First-principles data

| formula | system | method | remark | Mo 3d5/2 BE (vs. E$_{F}$, one-point calibration to experiment) [eV] | Mo 3d5/2 BE shift from the substrate signal [eV] | initial-state contribution to the Mo 3d5/2 core-level shift relative to the substrate peak [eV] | screening component of the substrate-referenced molybdenum 3d5/2 binding-energy shift [eV] |
|---|---|---|---|---|---|---|---|
| Mo(110)-(2×1) with 0.5 ML of O in threefold hollow sites | surface Mo atom (bonded to O and 10 Mo, and to N of the adsorbate; 0.9 Å below the adsorbate-free surface's top heavy atom) beside intact adsorbed Hf(NEtMe)4, surface coverage 0.55 nm⁻² | r2SCAN ΔSCF on r2SCAN+rVV10 geometries | its lab check passed, but had no case like this; at best metastable, as a reacted form is lower | 228.20 | 0.30 | 0.46 | -0.16 |